DFT results

Compound  Case  Theory  Remark  Result
gas-phase dissociative electron attachment e⁻ + SiMe2(NH2)2 → SiMe(NH2)2 + CH3⁻  -  ωB97M-V//ωB97X-D3(BJ)  not checked against measurements  thermochemical threshold at 0 K 3.98 eV
amorphous In-Ga-Zn oxide (In:Ga:Zn = 4:2:3)  O atom (bonded to 1 In, 1 Ga and 1 Zn; 3.19 Å from the defect) at an O vacancy holding one H (charge +1; as H on metal; the missing O was bonded to 2 In and 1 Zn; nearest metals In at 2.0 Å, Zn at 2.1 Å, In at 2.1 Å, Ga at 3.5 Å and In at 3.5 Å)  HSE06 on r²SCAN geometries  such values missed their lab check; a learned potential made the glass  ¹⁷O C_Q 4.31 MHz